clean Mo(110), reaction C2H5O* → C2H4O + H* at a full inhibitor layer of ethanol (bound by EtOH → C2H5O* + ½ H2; 5.9 per nm²), 1.54 nm² cell by transition-state theory on rev-vdW-DF2//r²SCAN+rVV10 (remark: r2SCAN+rVV10 missed its lab check on layers' densities and losses; the initial surface has a lower form; with estimated vibrations) -> log10[k₊ (s⁻¹)] for the forward reaction at 250 °C 9.1